crystal	symmetry	system	method	remark	result
Ca₂MgV₂O₈	R3̄m, rhombohedral	-	HLE17	-	median optical transition energy 6.878 eV
ScMnAsO	P4/nmm	Cd substituting for Sc, 1 in 8	DFT-HSE06	-	mean density of states in a window of roughly ±0.4 eV centred on EF 0.253 states/eV per atom; spin polarization near the Fermi level 29.71 %; net μ_spin per cell 28.98 Bohr magnetons; largest on-site spin moment 3.630 Bohr magnetons
Sc3Ru3BP2	P-62m	-	SevenNet-0 (machine-learned potential)	-	lowest ω_opt(Γ) (< 0 if imaginary) 106.5 cm⁻¹
VSnS₃Te	P3m1, trigonal	neutral S vacancy defect (site 1 of 3), supercell of 24 atoms	HSE06+D3(BJ)	doubtful: the cell, or its vacuum, may be too small for this result	mean density of states in a window of roughly ±0.4 eV centred on EF 0.107 states/eV per atom; spin polarization near the Fermi level 20.32 %; net μ_spin per cell 4 Bohr magnetons; largest on-site spin moment 1.771 Bohr magnetons